| compound | case | method | remark | result |
|---|---|---|---|---|
| GaMe3 adsorbed on bare α-MoO3(010) | associative (non-dissociative) adsorption at 0.77 nm⁻² | HSE06-D3//r2SCAN+rVV10 | not checked against measurements; the gap nearly closes, so it's sensitive to the cell and method; at best metastable, as a reacted form is lower in r2SCAN+rVV10 | adsorption energy E_ads (negative = exothermic) -0.45 eV |
| CoO adsorbed on Co(0001) | - | r2SCAN+rVV10//rev-vdW-DF2 | the same calculation in rev-vdW-DF2 missed its lab check | E_ads (negative if bound) -4.98 eV; formation energy with Co(s), H2O(g) and H2(g) as reference states 0.61 eV |
| aniline adsorbed on aminated monoclinic HfO2(001), with 3.8 bridging NH2 and 3.8 bridging OH per nm² | coverage 0.95 per nm², intact | RPA+rSE@PBEsol//r2SCAN+rVV10 | not checked against measurements; the surface is metastable, as it has a lower form | adsorption energy E_ads (negative = exothermic) -1.02 eV |
| ZnEt2 adsorbed on bare β-Ga2O3(010) | associative (non-dissociative) adsorption at 0.73 nm⁻² | RPBE-D3//r2SCAN+rVV10 | not checked against measurements; the surface is metastable, as it has a lower form; at best metastable, as a reacted form is lower in r2SCAN+rVV10 | adsorption energy E_ads (negative = exothermic) -1.53 eV |